Simulation summary

non-crystalline In-Zn oxide of metal composition In:Zn = 2:1, In atom (bonded to 5 O at 2.08 to 2.28 Å), defect-free, quenched sample 3
functional: HSE06 on r2SCAN geometries
remark: such values missed their lab check, which had only other elements; a learned potential made the glass
¹¹⁵In nuclear quadrupole coupling constant (C_Q): 329 MHz

non-crystalline In-Ga oxide of metal composition In:Ga = 2:1, In atom (bonded to 6 O; to 5 O without the defect; 2.80 Å from the defect) at interstitial H (charge -1; as a hydroxyl; nearest metals Ga at 2.5 Å, In at 2.7 Å, In at 2.8 Å, In at 3.0 Å and In at 3.1 Å)
functional: HSE06 on r2SCAN geometries
remark: such values missed their lab check, which had only other elements; a learned potential made the glass; it may ionize in a larger cell; metals trap two of the electrons, and in HSE06 such forms are almost never as stable as charge +1; includes a lasting rearrangement of the glass
¹¹⁵In nuclear quadrupole coupling constant (C_Q): -209 MHz